First-principles data

RPBE//rev-vdW-DF2 predicts that the reaction Rh(C2H4)2(acac)* → Rh(C2H4)2* + acac* on Rh(211) precovered with 5.6 Al per nm² (1.78 nm² cell, acac: acetylacetonate) (remark: it binds differently on the clean surface) has a transition-state energy relative to that on the clean surface, both referenced to the gas phase of -0.38 eV.

RPBE//rev-vdW-DF2 gives the reaction CH3CH2OH* → CH3CHOH* + H* on Ru(0001) precovered with 1.3 dmbd per nm² (1.59 nm² cell, dmbd: 2,3-dimethylbutadiene) (remark: the clean surface's cell may differ in width) a transition-state energy relative to that on the clean surface, both referenced to the gas phase of 0.23 eV.

rev-vdW-DF2 predicts that the reaction Ru(Me-amd)2(CO)2* → Ru(CH3NC(CH3)NCH2)(Me-amd)(CO)2* + H* on Al-terminated RuAl(100) precovered with 2.5 CH3 per nm² (1.61 nm² cell, Me-amd: N,N'-dimethylacetamidinate) (remark: this method missed its lab check on clean surfaces' barriers; the barrier may be far too high, as the path may not begin at the reactant's lowest pose; it binds differently on the clean surface) has a transition-state energy relative to that on the clean surface, both referenced to the gas phase of -0.56 eV.

rev-vdW-DF2 predicts that the reaction cyclo[CCHCHCHCH]* → cyclo[CCCHCHCH]* + H* on Si-terminated PtSi(011) (axes b < a < c) precovered with 12.7 Pt per nm² (supercell area of 1.58 nm²) (remark: this method missed its lab check on clean surfaces' barriers; the layer has a lower arrangement that the search missed; the surface itself rearranges; counts from the reactant's rearranged layer; the top may be too high, as its layer is in a higher form than the reactant's; the layer is metastable) has a transition-state energy relative to that on the clean surface, both referenced to the gas phase of -0.15 eV.

RPBE//rev-vdW-DF2 predicts that chlorine transfer to the surface (SiHCl3* → SiHCl2* + Cl*) on Si-terminated NbSi2(10-12) with an initial Si adatom density of 13.7 nm⁻² (supercell area of 1.53 nm²) (remark: the layer has a lower arrangement that the search missed; the clean surface's value is doubtful; it binds differently on the clean surface) has a transition-state energy relative to that on the clean surface, both referenced to the gas phase of 0.90 eV.

r²SCAN+rVV10//rev-vdW-DF2 predicts that the reaction Si2H6* → 2 SiH3* on Ni-terminated δ-Ni2Si(100) (axes b < a < c) precovered with 5.7 Cl per nm² (supercell area of 1.05 nm²) (remark: the same calculation in rev-vdW-DF2 missed its lab check on clean surfaces' barriers; a lower path, on which other bonds change too, may exist; the clean surface was searched harder than the layer) has a transition-state energy relative to that on the clean surface, both referenced to the gas phase of 1.57 eV.

rev-vdW-DF2 predicts that the reaction Co(acac)2* → Co(acac)* + acac* on Si-terminated CoSi2(111) precovered with 2.7 acac per nm² (1.49 nm² cell, acac: acetylacetonate) (remark: this method missed its lab check on clean surfaces' barriers; the barrier may be far too high, as the path may not begin at the reactant's lowest pose; the layer rearranges into a higher form than its reference, and a lower one may exist; the search may have missed a lower arrangement of the layer; it binds differently on the clean surface) has a transition-state energy relative to that on the clean surface, both referenced to the gas phase of 2.10 eV.

rev-vdW-DF2 gives SiH3Cl(ads) → SiH3(ads) + Cl(ads) on Mo3Si(110) (Si termination, I precoverage 5.9 nm⁻²) (supercell area of 1.35 nm²) (remark: this method missed its lab check on clean surfaces' barriers; it binds differently on the clean surface) a transition-state energy relative to that on the clean surface, both referenced to the gas phase of 2.43 eV.

optB88-vdW//rev-vdW-DF2 predicts that the reaction Cu(P(CH3)3)(Cp)* → Cu(cyclo[CCHCHCHCH])(P(CH3)3)* + H* on Al-terminated θ-CuAl2(001) precovered with 3.3 (Cp) per nm² (1.83 nm² cell) (remark: the same calculation in rev-vdW-DF2 missed its lab check on clean surfaces' barriers; the surface itself rearranges; the layer rearranges into a higher form than its reference, and a lower one may exist; the search may have missed a lower arrangement of the layer; it binds differently on the clean surface) has a transition-state energy relative to that on the clean surface, both referenced to the gas phase of 0.80 eV.

r²SCAN+rVV10//rev-vdW-DF2 predicts that CH3CH2OH(ads) → CH3CHOH(ads) + H(ads) on Ir(111) at a CH2CHCH2 precoverage of 2.9 nm⁻² (supercell area of 1.03 nm²) (remark: the same calculation in rev-vdW-DF2 missed its lab check on clean surfaces' barriers; it binds differently on the clean surface) has a transition-state energy relative to that on the clean surface, both referenced to the gas phase of 0.48 eV.

optB88-vdW//rev-vdW-DF2 gives MoO2F2(ads) → MoOF2(ads) + O(ads) on Mo(110) at a CH3 precoverage of 7.1 nm⁻² (supercell area of 1.12 nm²) (remark: the same calculation in rev-vdW-DF2 missed its lab check on clean surfaces' barriers; the clean surface was searched harder than the layer) a transition-state energy relative to that on the clean surface, both referenced to the gas phase of 1.67 eV.

rev-vdW-DF2 predicts that H loss from adsorbed Si2H6 to give SiH3SiH2* and H* on the Co/Si termination of CoSi(100) after preadsorption of 8.5 Cl atoms nm⁻² (supercell area of 1.17 nm²) (remark: this method missed its lab check on clean surfaces' barriers; the layer rearranges into a higher form than its reference, and a lower one may exist; it binds differently on the clean surface) has a transition-state energy relative to that on the clean surface, both referenced to the gas phase of 2.87 eV.

RPBE//rev-vdW-DF2 predicts that SiH2Cl2* dissociation into SiHCl2* and H* on the Si-terminated (112) surface of tetragonal WSi2 with 6.4 preadsorbed Br atoms per nm² (supercell area of 1.24 nm²) (remark: the layer has a lower arrangement that the search missed; the barrier may be too high, as the path starts above the reactants' lowest state; the surface itself rearranges; the layer rearranges into a higher form than its reference, and a lower one may exist; it binds differently on the clean surface) has a transition-state energy relative to that on the clean surface, both referenced to the gas phase of 2.15 eV.

rev-vdW-DF2 predicts that H2* → 2 H* on silicon-terminated NiSi2(111) precovered with 13.0 nickel atoms per square nanometre (supercell area of 1.15 nm²) (remark: this method missed its lab check on clean surfaces' barriers; it binds differently on the clean surface) has a transition-state energy relative to that on the clean surface, both referenced to the gas phase of -0.77 eV.

rev-vdW-DF2 predicts that the reaction Ti(N(CH3)2)2Cl2* → Ti(N(CH3)2)2Cl* + Cl* on Al-terminated Al3Ti(110) precovered with 17.1 H per nm² (1.4 nm² cell) (remark: this method missed its lab check on clean surfaces' barriers; the barrier may be far too high, as the path may not begin at the reactant's lowest pose; the layer rearranges into a higher form than its reference, and a lower one may exist; the search may have missed a lower arrangement of the layer; it binds differently on the clean surface) has a transition-state energy relative to that on the clean surface, both referenced to the gas phase of 0.88 eV.

rev-vdW-DF2 gives the reaction Co(CO)3(NO)* → Co(CO)3* + NO* on Al/Co-terminated CoAl(110) precovered with 14.3 Al per nm² (0.91 nm² cell) (remark: this method missed its lab check on clean surfaces' barriers; the surface itself rearranges; only an estimate, as no saddle converged; the clean surface's value is doubtful) a transition-state energy relative to that on the clean surface, both referenced to the gas phase of 0.24 eV.